Crystal & Symmetry & System & Theory & Seebeck coefficient at 900 K (doping 1e+18 per cm³) [μV/K] & Seebeck coefficient at 900 K (doping 1e+19 per cm³) [μV/K] & Seebeck coefficient at 900 K (doping 1e+20 per cm³) [μV/K] & Seebeck coefficient at 900 K (doping 1e+21 per cm³) [μV/K] \\
\hline
orthorhombic Mo$_3$Al$_2$O$_{12}$ & - & hole transport & HSE06 & 818 & 620 & 422 & 228 \\
Sr5Sn3 & I4/mcm & holes & HSE06 + spin-orbit coupling & -69 & -68 & -56 & 42 \\